Within transition-state theory with Eckart tunneling on ωB97M-V//ωB97X-D3(BJ), the gas-phase reaction MoCp2 + Si(OH)(CH3)(OSiH3)2 → MoH(OSi(CH3)(OSiH3)2)Cp2 (second reactant: a molecular model of a silanol beside a methyl; surface modeled: a low-k organosilicate) (remark: not checked against measurements; needs a change of spin, so may be far slower; another path, which needs no crossing of spins, may set the rate) is found to have a decadic logarithm of the infinite-pressure rate coefficient in cm³ s⁻¹ molecule⁻¹ for the singlet route at 100 °C of -21.2, a decadic logarithm of the infinite-pressure rate coefficient in cm³ s⁻¹ molecule⁻¹ for the singlet route at 200 °C of -20.4, a decadic logarithm of the infinite-pressure rate coefficient in cm³ s⁻¹ molecule⁻¹ for the singlet route at 300 °C of -19.9 and a decadic logarithm of the infinite-pressure rate coefficient in cm³ s⁻¹ molecule⁻¹ for the singlet route at 400 °C of -19.5.
the gas-phase conversion of SiF$_4$ to SiBrF$_3$ via protonolysis by HBr with release of HF was studied in transition-state theory with Eckart tunneling on PW6B95-D3(BJ)//ωB97X-D3(BJ) (remark: the same calculation in ωB97M-V missed its lab check on rates), where its log₁₀ of the rate coefficient in cm³ molecule⁻¹ s⁻¹ at 100 °C in the high-pressure limit equals -34.9, its log₁₀ of the rate coefficient in cm³ molecule⁻¹ s⁻¹ at 200 °C in the high-pressure limit equals -30.1, its log₁₀ of the rate coefficient in cm³ molecule⁻¹ s⁻¹ at 300 °C in the high-pressure limit equals -26.9 and its log₁₀ of the rate coefficient in cm³ molecule⁻¹ s⁻¹ at 400 °C in the high-pressure limit equals -24.7.
the gas-phase protolysis SiH(CH3)3 + CH3C(O)OH → Si(CH3)3(OC(CH3)(O)) + H2 was studied in transition-state theory with Eckart tunneling on PW6B95-D3(BJ)//ωB97X-D3(BJ) (remark: the same calculation in ωB97M-V missed its lab check on rates), where its log₁₀ of the rate coefficient in cm³ molecule⁻¹ s⁻¹ at 100 °C in the high-pressure limit equals -29.9, its log₁₀ of the rate coefficient in cm³ molecule⁻¹ s⁻¹ at 200 °C in the high-pressure limit equals -26.7, its log₁₀ of the rate coefficient in cm³ molecule⁻¹ s⁻¹ at 300 °C in the high-pressure limit equals -24.6 and its log₁₀ of the rate coefficient in cm³ molecule⁻¹ s⁻¹ at 400 °C in the high-pressure limit equals -23.1.
the oxidative addition Mo(CH$_2$CHCHCH$_2$)$_2$(g) + CH$_3$CH$_2$I(g) → Mo(CH$_2$CHCHCH$_2$)$_2$(C$_2$H$_5$)I(g) was studied in transition-state theory with Eckart tunneling on r2SCAN-D4//ωB97X-D3(BJ) (remark: the same calculation in ωB97M-V missed its lab check on rates; needs a change of spin, so may be far slower; may be far slower at low pressure; backside and radical paths weren't searched), where its decadic logarithm of the infinite-pressure rate coefficient in cm³ s⁻¹ molecule⁻¹ for the singlet route at 100 °C equals -19.6, its decadic logarithm of the infinite-pressure rate coefficient in cm³ s⁻¹ molecule⁻¹ for the singlet route at 200 °C equals -18.9, its decadic logarithm of the infinite-pressure rate coefficient in cm³ s⁻¹ molecule⁻¹ for the singlet route at 300 °C equals -18.5 and its decadic logarithm of the infinite-pressure rate coefficient in cm³ s⁻¹ molecule⁻¹ for the singlet route at 400 °C equals -18.1.
the gas-phase protonolysis Ir(hfac)(CO)2 + HI → IrI(CO)2 + Hhfac (Hhfac: hexafluoroacetylacetone (enol), hfac: hexafluoroacetylacetonate) was studied in transition-state theory with Eckart tunneling on PW6B95-D3(BJ)//ωB97X-D3(BJ) (remark: the same calculation in ωB97M-V missed its lab check on rates; a far lower saddle may exist), where its log₁₀ of the rate coefficient in cm³ molecule⁻¹ s⁻¹ at 100 °C in the high-pressure limit equals -18.6, its log₁₀ of the rate coefficient in cm³ molecule⁻¹ s⁻¹ at 200 °C in the high-pressure limit equals -17.7, its log₁₀ of the rate coefficient in cm³ molecule⁻¹ s⁻¹ at 300 °C in the high-pressure limit equals -17.0 and its log₁₀ of the rate coefficient in cm³ molecule⁻¹ s⁻¹ at 400 °C in the high-pressure limit equals -16.6.
Within transition-state theory with Eckart tunneling on PW6B95-D3(BJ)//ωB97X-D3(BJ), the gas-phase abstraction Sc(Me-amd)Cp2 + OH → Sc(CH3NC(CH2)NCH3)Cp2 + H2O (Me-amd: N,N'-dimethylacetamidinate) (remark: not checked against measurements) is found to have a log₁₀ of the rate coefficient in cm³ molecule⁻¹ s⁻¹ at 100 °C in the high-pressure limit of -12.6, a log₁₀ of the rate coefficient in cm³ molecule⁻¹ s⁻¹ at 200 °C in the high-pressure limit of -12.8, a log₁₀ of the rate coefficient in cm³ molecule⁻¹ s⁻¹ at 300 °C in the high-pressure limit of -12.9 and a log₁₀ of the rate coefficient in cm³ molecule⁻¹ s⁻¹ at 400 °C in the high-pressure limit of -13.0.
the gas-phase protolysis HfF4 + CH3CH(CH3)OH → Hf(CH3CH(CH3)O)F3 + HF was studied in transition-state theory with Eckart tunneling on PW6B95-D3(BJ)//ωB97X-D3(BJ) (remark: the same calculation in ωB97M-V missed its lab check on rates; overstated, as the saddle lies below the reactants), where its log₁₀ of the rate coefficient in cm³ molecule⁻¹ s⁻¹ at 100 °C in the high-pressure limit equals -13.9, its log₁₀ of the rate coefficient in cm³ molecule⁻¹ s⁻¹ at 200 °C in the high-pressure limit equals -14.1, its log₁₀ of the rate coefficient in cm³ molecule⁻¹ s⁻¹ at 300 °C in the high-pressure limit equals -14.3 and its log₁₀ of the rate coefficient in cm³ molecule⁻¹ s⁻¹ at 400 °C in the high-pressure limit equals -14.4.
the gas-phase ligand exchange WOF4 + In(CH3)3 → WO(CH3)F3 + In(CH3)2F was studied in transition-state theory with Eckart tunneling on r2SCAN-D4//ωB97X-D3(BJ) (remark: not checked against measurements), where its log₁₀ of the rate coefficient in cm³ molecule⁻¹ s⁻¹ at 100 °C in the high-pressure limit equals -17.1, its log₁₀ of the rate coefficient in cm³ molecule⁻¹ s⁻¹ at 200 °C in the high-pressure limit equals -16.6, its log₁₀ of the rate coefficient in cm³ molecule⁻¹ s⁻¹ at 300 °C in the high-pressure limit equals -16.3 and its log₁₀ of the rate coefficient in cm³ molecule⁻¹ s⁻¹ at 400 °C in the high-pressure limit equals -16.1.